Computed values

Formula	Space group	System	Theory	Remark	Result
monoclinic Ba₂Cu₃AgO₄	C2/m, No. 12	at 4.5 GPa	HSE06	-	lowest optical phonon at the zone centre (negative if imaginary) 37.10 cm⁻¹
rhombohedral LaAgGa₂	R3̄m, No. 166	-	PET-OMAD-S (machine-learned potential)	-	lowest optical phonon at the zone centre (negative if imaginary) 86.05 cm⁻¹
monoclinic Mg₂Zn₂SnSiO₈	C2/m, No. 12	-	r2SCAN	-	lowest optical phonon at the zone centre (negative if imaginary) 145.0 cm⁻¹
OsO4	I-42m	at 6 GPa	HSE06+D3	-	lowest optical phonon at the zone centre (negative if imaginary) 157.5 cm⁻¹
orthorhombic Ge₂Sn₄SiC	Amm2, No. 38	under uniaxial strain of +0.8% in the [100] direction	PBEsol	-	lowest optical phonon at the zone centre (negative if imaginary) 38.22 cm⁻¹
trigonal Sn₂WMoSe₈	P3m1, No. 156	fixed Sn₂WMoS₈ cell	r2SCAN+rVV10	-	lowest optical phonon at the zone centre (negative if imaginary) 17.70 cm⁻¹
tetragonal vanadium monoxide (VO)	P4/nmm, No. 129	-	r2SCAN	-	lowest optical phonon at the zone centre (negative if imaginary) 156.5 cm⁻¹
stannite-type CCdTS	-	+3.6% axial strain along [100] at fixed cross-section	r2SCAN	-	lowest optical phonon at the zone centre (negative if imaginary) 61.24 cm⁻¹
orthorhombic AtBr₃	Cmc2₁, No. 36	-	PET-MAD-S 1.6+D3(BJ) (machine-learned potential)	doubtful: it relaxed to a cell whose proportions differ from the given one's by over 8%	lowest optical phonon at the zone centre (negative if imaginary) 21.76 cm⁻¹
tetragonal NiCu₄	I4/m, No. 87	(001) plane strained biaxially by +1.2%	EAM (force field)	-	lowest optical phonon at the zone centre (negative if imaginary) 150.8 cm⁻¹
FeBiTe	P21/c	-	PBE0	doubtful: the cells may differ in a second way, such as a distortion that only some of them made, so their differences needn't come from the stated change	lowest optical phonon at the zone centre (negative if imaginary) 70.77 cm⁻¹
hexagonal SrHOBr	P6₃mc, No. 186	-	PBEsol	-	lowest optical phonon at the zone centre (negative if imaginary) 34.32 cm⁻¹; mean electronic relative permittivity 3.128; long-wavelength refractive index (mean over directions) 1.769; birefringence (extraordinary less ordinary index) -0.010
Nb9Fe2Ru	C2/m	-1% biaxial strain in the (001) plane	SevenNet-0 (machine-learned potential)	-	lowest optical phonon at the zone centre (negative if imaginary) 27.16 cm⁻¹
ZnSnTeO6	P312	on the lattice of CdSnTeO6	PBEsol	-	lowest optical phonon at the zone centre (negative if imaginary) -37.33 cm⁻¹
orthorhombic GaAlNP	Pmn2₁, No. 31	-	MACE-MPA-0 (machine-learned potential)	-	lowest optical phonon at the zone centre (negative if imaginary) 103.8 cm⁻¹
O1-nickel dioxide	P3̄m1, No. 164	+1.6% axial strain along [11̄00] at fixed cross-section	SevenNet-0+D3(BJ) (machine-learned potential)	-	lowest optical phonon at the zone centre (negative if imaginary) 351.2 cm⁻¹
h-boron nitride	-	(0001) plane strained biaxially by -2.4%	rev-vdW-DF2	-	lowest optical phonon at the zone centre (negative if imaginary) 46.01 cm⁻¹
tetragonal B₂PAs	P4̄m2, No. 115	-	LDA	-	lowest optical phonon at the zone centre (negative if imaginary) 250.4 cm⁻¹
orthorhombic In₅Sb₃S₃	Pmm2, No. 25	fixed In₅Sb₃Se₃ cell	PBEsol	-	lowest optical phonon at the zone centre (negative if imaginary) 27.76 cm⁻¹
Zr2TaRu6Al3	Cmmm	on the lattice of Zr2TaRu6In3	PBEsol	-	lowest optical phonon at the zone centre (negative if imaginary) 84.81 cm⁻¹
monoclinic tricalcium tungstate (Ca₃WO₆)	P2₁/c, No. 14	-	PBEsol	-	lowest optical phonon at the zone centre (negative if imaginary) 73.08 cm⁻¹; mean electronic relative permittivity 4.424; long-wavelength refractive index (mean over directions) 2.103
Nb2BC	Amm2	-	MACE-MPA-0 (machine-learned potential)	-	lowest optical phonon at the zone centre (negative if imaginary) 154.6 cm⁻¹
tetragonal LaCoNiAs₂	I4̄m2, No. 119	under uniaxial strain of -1% in the [001] direction	r2SCAN	doubtful: it relaxed to a cell whose proportions differ from the given one's by over 8%	lowest optical phonon at the zone centre (negative if imaginary) 107.4 cm⁻¹
hexagonal hafnium monosulfide (HfS)	P6₃/mmc, No. 194	fixed TiS cell	HSEsol	-	lowest optical phonon at the zone centre (negative if imaginary) 177.5 cm⁻¹
trigonal Al₄P₃As	P3m1, No. 156	-	PBEsol	-	lowest optical phonon at the zone centre (negative if imaginary) 65.74 cm⁻¹; mean electronic relative permittivity 8.688; long-wavelength refractive index (mean over directions) 2.947
monoclinic MgCdTeS	Pm, No. 6	sheared by +1.8% between the [001] and [010] axes	PBEsol	-	lowest optical phonon at the zone centre (negative if imaginary) 24.56 cm⁻¹
cubic MgSr₂Zn	Fm3̄m, No. 225	-	MACE-MPA-0 (machine-learned potential)	-	lowest optical phonon at the zone centre (negative if imaginary) 60.10 cm⁻¹
hexagonal Ir₂Si₃	P6₃/mmc, No. 194	-	PBEsol	-	lowest optical phonon at the zone centre (negative if imaginary) 63.55 cm⁻¹
rhombohedral CoAuAg₂	R3m, No. 160	-	EAM (force field)	-	lowest optical phonon at the zone centre (negative if imaginary) 50.65 cm⁻¹
Y2Cu3Ga	Cm	-	PBEsol	-	lowest optical phonon at the zone centre (negative if imaginary) 87.37 cm⁻¹; electron-phonon coupling constant λ 0.511; electrons' mean free path at 300 K 3.941 nm
Sn4PbSi3	R3m	on the lattice of Sn4GeSi3	r2SCAN	-	lowest optical phonon at the zone centre (negative if imaginary) 23.61 cm⁻¹
trigonal ZnCd₂Se₃	P3m1, No. 156	under uniaxial strain of -2% in the [0001] direction	HSE06	-	lowest optical phonon at the zone centre (negative if imaginary) 23.91 cm⁻¹